Computed values

With PBE0-D3(BJ)//ωB97X-D3(BJ), we obtain for an intermediate of the gas-phase protolysis Pt(MeCp)(CH3)3 + HI → Pt(MeCp)(CH3)2I + CH4 (total spin 0, its only reacting bonds being the reactant-side Pt-C and the product-side H-C) (remark: not checked against measurements) an enthalpy relative to the separated reactants at 298 K of 65.7 kJ/mol.

Calculations on the band of the twist of SiH2 bonded to C and Cl (one mode per cell) at the reacting site after the step SiH2Cl2(g) → SiH2Cl* + Cl* (at the two atoms of one dimer (bare Si and bare C)) on (2×1) Si(001) with H termination everywhere else (simulation cell of 2.4 nm²) with PBEsol (remark: not checked against measurements; the product may have lower forms) yield an infrared intensity per cell for polarization perpendicular to the surface of 0.0 km/mol.

Calculations on a Si atom (bonded to 1 H at 1.44 Å and 3 O at 1.61 to 1.64 Å; bonded to the added H; 1.5 Å into the amorphous SiO2 from the interface) at interstitial H (charge -1; 1.3 Å into the amorphous SiO2 from the interface) in a stack of interface model of monoclinic HfO₂(001) on a-SiO₂ with PBEsol ΔSCF on HSE06 geometries (remark: atoms' shifts narrowly missed their lab check; one small model of the interface; the frozen core made Si's shifts 12% too large in test molecules) yield a change in the same atom's Si 2p binding energy on introducing the defect of -1.62 eV, an initial-state contribution to the Si 2p core-level shift relative to the same atom without the defect of -1.55 eV and a core-hole screening contribution to the Si 2p shift with respect to the same atom in the absence of the defect of -0.07 eV.

Calculations on the gas-phase oxidative addition Rh(C2H4)(acac) + SiH2Cl2 → Rh(SiH2Cl)(C2H4)(acac)Cl (acac: acetylacetonate) with PBE0-D3(BJ)//ωB97X-D3(BJ) (remark: the same calculation in ωB97M-V missed its lab check on activation energies) yield a 298 K activation enthalpy for the singlet channel measured from the separated-reactant asymptote of -91.1 kJ/mol.